* KPbAs (No. 194): MS2 (remark: doubtful: it includes the strain energy of another functional's geometry) formation energy -0.13 eV per atom
* La2ScAlO6 (I4/m): r2SCAN formation energy -3.76 eV per atom
* TiNiCuAl (P4mm): PBE formation energy -0.36 eV per atom
* HfZr<sub>2</sub>GeO<sub>8</sub> (No. 82): WC (remark: doubtful: it includes the strain energy of another functional's geometry) formation energy -3.14 eV per atom
* CaIn<sub>2</sub>Se<sub>4</sub> (No. 82): PBEsol formation energy -0.87 eV per atom
* VMoSe<sub>4</sub> (No. 187): LDA (remark: doubtful: it includes the strain energy of another functional's geometry) formation energy -0.73 eV per atom
* Sn<sub>3</sub>S<sub>4</sub>Se<sub>2</sub> (No. 156): LDA (remark: doubtful: it includes the strain energy of another functional's geometry) formation energy -0.44 eV per atom
* MgSiN<sub>2</sub> (No. 160): r2SCAN (remark: doubtful: it includes the strain energy of another functional's geometry) formation energy -0.95 eV per atom